Task: estimate the MACE-MPA-0 (machine-learned potential) result for RuAl2 in Fm-3m.
Answer: G_H 31.77 GPa, E_VRH 87.83 GPa, stiffness matrix element C11 149.6 GPa, stiffness matrix element C12 111.5 GPa, stiffness matrix element C44 44.79 GPa and Poisson's ratio (Voigt–Reuss–Hill average) 0.382

Q: What does PBEsol give for ZrK2F4Br2 in I4/mmm?
A: The θ_D from elastic constants is 160.0 K.

Q: What does r2SCAN give for KNaCu2TeSe in P-3m1 (+5.4% shear strain between [11-20] and [1-100])?
A: The ⟨d_NN⟩ is 2.724 Å, the shortest Te nearest-neighbour distance is 2.471 Å and the longest Te bond length in the first coordination shell is 2.486 Å.

Task: estimate the r2SCAN result for CoTlF6 in R-3.
Answer: theoretical VBM–CBM gap 0.00 eV

Q: What does PBEsol give for NiZr3O in Cmcm ((001) biaxial strain, ε = -1%)?
A: The volume per atom is 15.4 Å^3/atom.

Q: What does LDA give for Al4CuCo2Ir in R-3m?
A: The near-Fermi-level density of states (DOS, window half-width ≈ 0.2 eV) is 0.568 states/eV per atom.

Task: estimate the LDA result for CdC2N2S2 in C2/c (at the lattice parameters of CaC2N2S2).
Answer: hole effective mass (harmonic mean over directions) 1.322 m₀

Q: What does PBEsol give for MnRhCoGe in F-43m?
A: The volume per atom is 12.5 Å^3/atom.